Computed values

According to MACE-MPA-0 (machine-learned potential), K₂ScRuO₆ (Amm2) (remark: without LO-TO splitting) has an ω_max(Γ) of 769 cm-1.